Within r2SCAN+U, Na3Mn5Ge6O20 (P-1) is found to have a calculated lowest direct bandgap of 0.75 eV.
Within HSE06, LiGe3P3 (Pmc2_1, #26) is found to have a calculated lowest direct bandgap of 1.85 eV and a calculated E_gap with SO coupling of 1.48 eV.